Calculated properties

* amorphous InGaZnO4 of low density (5.53 g/cm³), O atom (bonded to 1 In, 1 Ga and 1 Zn; 2.76 Å from the defect) at an O vacancy holding one H (charge -1; as H on metal; the missing O was bonded to 3 In and 1 Ga; nearest metals Ga at 1.9 Å, In at 2.6 Å, In at 2.7 Å, In at 3.1 Å and Ga at 3.2 Å): r2SCAN (remark: not checked against measurements; a learned potential made the glass; metals trap two of the electrons, and in HSE06 such forms are almost never as stable as charge +1; includes a lasting rearrangement of the glass; without the cell's charged background, about 0.2 eV higher per unit of positive charge; with the core hole its sign may differ) O 1s binding energy shift in the initial-state approximation, relative to the O mean in the pristine film -0.29 eV, ΔE_B(O 1s, initial state) with respect to the same site in the defect-free cell -0.03 eV
* Ru(dmpd)2 adsorbed on Ru(0001) precovered with 5.0 H per nm², 1.59 nm² cell, dmpd: 2,4-dimethylpentadienyl: RPBE//rev-vdW-DF2 (remark: the same calculation in rev-vdW-DF2 missed its lab check on clean surfaces; the search may have missed a lower arrangement of the layer) adsorption energy, with more negative values meaning stronger binding 0.95 eV, ΔΔE_ads vs. clean surface (positive = weaker binding) 0.03 eV
* polar orthorhombic (Pca21) ZrO2 with Sr on 3.12% of the cation sites and compensating vacancies on 1.56% of the O sites, clamped to the polar phase's (001) plane at -1% biaxial strain, in its own lowest orientation, one quasi-random Zr31SrO63 cell: PBEsol (remark: not checked against measurements) shortest cell edge in the pseudocubic setting 5.005 Å, middle pseudocubic lattice parameter 5.129 Å, largest of the three pseudocubic cell lengths 5.214 Å
* the aqueous conversion of [Fe(C3H2O4)(H2O)4]⁺ (octahedral, sextet, ligand bound by 2 carboxyl O) to [Fe(C3H3O4)(OH)(H2O)4]⁺ (octahedral, sextet, ligand bound by 1 carboxyl O, protonated at carboxyl O), balanced by liquid water; ligand, in any protonation state: malonate: ωB97M-V/SMD//B3LYP-D4 with 12 explicit outer waters and a learned potential's vibrations (remark: not checked against measurements; unsure by about 10 kJ/mol) change in standard Gibbs free energy at 25 °C 31.0 kJ/mol
* the gas-phase protolysis TiBr4 + HCl → TiBr3Cl + HBr: ωB97X-D3(BJ) distance between the Ti and Br atoms of the reacting bond in the first reactant 2.30 Å, MBO of the reacting Ti–Br bond in reactant 1 1.24, Ti partial charge in the first reactant (Hirshfeld scheme) 0.30 e, reacting H-Cl bond distance in reactant 2 1.28 Å, Mayer bond order of the second reactant's reacting hydrogen–chlorine bond 0.99
* cubic AlAs, oxygen incorporated on the arsenic sublattice, charge -1, O relaxed off the site, no free-carrier scattering, 1e20 defects/cm³: PBEsol (partly with r²SCAN force constants) + T-matrix and Boltzmann transport (remark: the same calculation in r2SCAN missed its lab check on dopants that give free carriers; the defect's scattering is probably a little low) κ_L (300 K, boundary MFP 20 nm) 5.50 W/mK, κ_L (300 K, boundary MFP 100 nm) 10.3 W/mK, κ_L (300 K, boundary MFP 1000 nm) 17.8 W/mK
* gas-phase ion-pair formation e⁻ + MoCl4(OiPr) → MoCl4⁻ + OiPr⁺ (rearranged) + e⁻: PBE0-D3(BJ)//ωB97X-D3(BJ) (remark: not checked against measurements) thermochemical reaction threshold ΔE(0 K) 5.28 eV
* N dangling bond (backed by three Ga) with added H near the interface of SiO2 on GaN(1-100), 0.9 Å into the GaN from interface 2: HSE06 (remark: one site in one model; a lower structure may be missing; not checked against measurements) energy released on binding a free H atom, with the defect in charge state 0 both before and after 5.00 eV, binding energy of H in the p-type limit (E_F at the GaN VBM, free-atom reference, positive if bound) 5.00 eV, hydrogen binding energy referenced to the isolated atom (Fermi energy at the center of the GaN bandgap, positive if favorable) 4.86 eV, E_b vs. free H atom (E_F = E_c of GaN, > 0 if bound) 3.25 eV
* m-HfO₂, fluorine incorporated on the oxygen sublattice, charge 0, spin 1/2, on the O site with 3 Hf at a mean 2.08 Å, about C1 symmetry, nucleus: Hf with 7 O at 2.06 to 2.28 Å, 3.27 Å from the atom with the most spin: r²SCAN on HSE06 geometries (remark: hardly checked against measurements for such a metal; the orbital term is left out, and may be large; the isotropic part lacks core polarization) isotropic component of the ¹⁷⁷Hf hyperfine tensor -10.8 MHz, dipolar ¹⁷⁷Hf hyperfine coupling constant T (A∥ = a_iso + 2T) 1.97 MHz
* Si(100)-(2×1), with one NH2 and one H on each dimer, and every NH2 on the same side of the row, band of the symmetric C-H stretch of CH3 bonded to Si (3 modes per cell) at the reacting site after the step N-H* + SiMe3(NMe2) → N-SiMe3* + HNMe2, 1.2 nm² cell: PBEsol (remark: the product may have lower forms) average length of the stretching bonds 1.104 Å
* rock salt GaN with Zn on 4.17% of the cation sites and Zr on 4.17% of the cation sites, stress-free, one quasi-random Ga44Zn2Zr2N48 cell: HSE06 on r²SCAN+rVV10 geometries (remark: this method missed its lab check) computed E_gap (counting any defect levels) 1.83 eV
* single Ca adatom on the Ca-terminated (311) surface of C15-Al₂Ca, ideal cut, lowest-energy termination: RPBE (remark: not checked against measurements; this ideal face wouldn't be stable in equilibrium) E_f,eff (300 °C, stoichiometric bulk reference) 0.20 eV
* tetragonal ZrO₂, vanadium incorporated on the zirconium sublattice: HSE06 (remark: a charge may not be stable; this method missed its lab check on levels) ZPL position for hole capture by a center of charge -1 2.89 eV, Franck–Condon shift for hole capture at charge -1 1.37 eV, average vibrational quantum for hole capture by a center of charge -1 62 meV, lower-bound Huang-Rhys factor for capture of a hole by the defect with charge -1 22.3, classical barrier for nonradiative hole capture in charge state -1 0.42 eV, photoluminescence peak energy for radiative recombination of a valence-band hole with the defect in charge state -1 1.51 eV
* the reaction C2H6* → C2H5* + H* on Si-terminated TiSi(210) (axes b < c < a): rev-vdW-DF2 (remark: not checked against measurements) ΔE of reaction with adsorbates at infinite separation 0.46 eV
* electron-attachment-induced NCO loss from gas-phase NbCl₄(NCO) giving NbCl₄⁻: B2GP-PLYP-D3(BJ)//ωB97X-D3(BJ) (remark: not checked against measurements) thermochemical reaction threshold ΔE(0 K) 0.94 eV
* (101)-oriented alpha-cristobalite SiO₂ with 4.9 Q3 Si-OH surface sites per nm², band of the Si-O stretch of O bonded to Hf and Si (mixed with the Hf-O stretch of O bonded to Hf and Si; one mode per cell) at the reacting site after the step O-HfCl3* + H2O → O-HfCl2(OH)* + HCl (earlier: HfCl4 binds at O-H and loses Cl as HCl), 1.6 nm² cell: rev-vdW-DF2 (remark: not checked against measurements; the product may have lower forms) infrared band strength per cell for out-of-plane polarisation 190 km/mol
* cubic Ge in No. 227, in tension along [210], other stresses relaxed: RPBE true stress σ at a tensile strain of 27.5% 10.5 GPa
* one Zr atom on free-standing monolayer 1H-MoS2 with three empty S columns about one ring, at the transition state for passing through: r²SCAN+rVV10 out-of-plane distance from the centre plane of the sheet 0.00 Å, Bader charge of Zr 1.17 e, Hirshfeld atomic spin moment, Zr 0.17 μB, M_tot 2 μB, closest Zr–Mo distance 2.27 Å, closest Zr–S distance 2.75 Å
* gaseous ReCl2, name: rhenium dichloride: binary-encounter-Bethe (BEB) theory on Hartree-Fock orbitals with an ωB97M-V threshold (remark: not checked against measurements; Hartree-Fock's electronic state may differ from DFT's) total ionization cross section at an incident electron energy of 70 eV 11.3 Å², total ionization cross section at an incident electron energy of 100 eV 10.9 Å², total ionization cross section at an incident electron energy of 200 eV 8.50 Å², total ionization cross section at an incident electron energy of 500 eV 4.94 Å², total ionization cross section at an incident electron energy of 1000 eV 2.98 Å²
* the gas-phase reaction Mo(NEtMe)6 → Mo(NHMe)(NEtMe)5 + C2H4: transition-state theory on ωB97M-V//PBE0-D3(BJ) (remark: not checked against measurements; spin-contaminated) log10(k∞/s⁻¹) at 200 °C -15.8, log10(k∞/s⁻¹) at 300 °C -10.6, log10(k∞/s⁻¹) at 400 °C -7.0
* gas-phase reaction GeCl3(SMe) → GeCl3 + SMe: PBE0-D3(BJ) (remark: not checked against measurements) ΔH_diss(298 K) of the bond 288.2 kJ/mol, ΔS(298 K, 1 bar) for the reaction 168 J/(mol K)
* the gas-phase oxidative addition IrCl(CO)2 + H2 → IrH2Cl(CO)2: transition-state theory with Eckart tunneling on PW6B95-D3(BJ)//ωB97X-D3(BJ) (remark: the same calculation in ωB97M-V missed its lab check on rates; overstated, as the saddle lies below the reactants; may be far slower at low pressure) log10 of the bimolecular rate constant in cm³/(molecule·s) at 100 °C (high-pressure limit) -10.1, log10 of the bimolecular rate constant in cm³/(molecule·s) at 200 °C (high-pressure limit) -10.4, log10 of the bimolecular rate constant in cm³/(molecule·s) at 300 °C (high-pressure limit) -10.7, log10 of the bimolecular rate constant in cm³/(molecule·s) at 400 °C (high-pressure limit) -10.8
* gaseous AlMe3(CO), name: carbonyltrimethylaluminium: ωB97M-V without VV10//ωB97X-D3(BJ) (remark: not checked against measurements) mean electronic polarisability at zero frequency 12.0 Å^3
* *CH₃CH → *CH₂CH + *H on the Co/Si-terminated CoSi₂(110) facet: rev-vdW-DF2 (remark: not checked against measurements) ΔE of reaction with adsorbates at infinite separation 0.25 eV
* 3C-GaP, carbon incorporated on the gallium sublattice, charge +1, no free-carrier scattering, 1e20 defects/cm³: HSE06 (partly with r²SCAN force constants) + T-matrix and Boltzmann transport (remark: the same calculation in r2SCAN missed its lab check on dopants that give free carriers) κ_lat at room temperature with the defects modeled as pure mass disorder 75.9 W/mK
* surface step CH₂CO* + O* → CHCO* + OH* on the (110) face of molybdenum: optB88-vdW//rev-vdW-DF2 (remark: the same calculation in rev-vdW-DF2 missed its lab check) activation barrier with respect to the separately adsorbed reactants 1.62 eV
* hexagonal aluminum nitride AlN in No. 186, B replacing Al at the I_1 fault, (0001) plane,, charge 0: PBEsol on r²SCAN geometries (remark: not checked against measurements) segregation energy at the site closest to the fault plane (negative = bound) 0.067 eV, E_seg at the most stable site near the fault, negative for binding -0.003 eV
* (111) rs-SrO/rs-BaO SL, 2 and 1 cation planes in turn, stress-free, space group P-3m1, pseudocubic axes a ≤ b ≤ c, single domain at 0 K and fixed strain: LDA (remark: not checked against measurements) smallest principal component of the static permittivity tensor 26.4, second-largest eigenvalue of the total (electronic + ionic) dielectric tensor 28.8, highest principal value of the static permittivity tensor 28.8
* tetragonal molybdenum silicide MoSi₂ in No. 139, random substitution of silicon by germanium, 5.8 per 100 lattice sites, or 9% of the Si sites: PBEsol typical d_NN(Ge–Ge) 3.02 Å, typical nearest-neighbor distance from Ge to Mo 2.61 Å, typical nearest-neighbor distance from Ge to Si 2.62 Å, typical d_NN(Mo–Mo) 3.19 Å, typical nearest-neighbor distance from Mo to Si 2.58 Å, typical d_NN(Si–Si) 2.58 Å
* the gas-phase reaction PH3 → PH2 + H: RPBE//PBE0-D3(BJ) molar reaction enthalpy at 298 K 323.8 kJ/mol
* monoclinic hafnium zirconium oxide HfZrO₄ in No. 7, oxygen monovacancy adjacent to a zirconium monovacancy, polar orthorhombic phase, Hf and Zr in alternate (001) planes, charge -1, spin 1/2, on the O site with 1 Hf and 2 Zr at a mean 2.11 Å, about C1 symmetry, nucleus: O with 2 Hf at 2.04 to 2.14 Å and 1 Zr at 2.07 Å, 2.73 Å from the atom with the most spin: HSE06 (remark: this charge is never the stable one) ¹⁷O Fermi contact term -3.70 MHz, ¹⁷O anisotropic HFCC A_aniso (A∥ = A_iso + 2A_aniso) -2.77 MHz, ¹⁷O C_Q 2.15 MHz, EFG asymmetry parameter η 0.46, site spin magnetisation (Voronoi-cell integration) 0.014 electrons, s contribution to the site's PAW-sphere spin magnetisation 0.001 electrons
* Ga₂O₃ in the amorphous phase, O atom (neighbours Ga at 1.88 Å (which has 5 O), Ga at 1.89 Å (3 O), Ga at 1.95 Å (6 O); 3.36 Å from the defect) at an O vacancy (charge +1; the missing O was bonded to 2 Ga; nearest metals Ga at 1.9 Å, Ga at 2.9 Å, Ga at 3.1 Å, Ga at 3.4 Å and Ga at 3.5 Å): LAK on r²SCAN geometries (remark: a learned potential made the glass; this form is never the stable one in HSE06) atomic s spin population ρ_s in the PAW sphere 0.005 electrons, atomic p spin population (PAW sphere) 0.070 electrons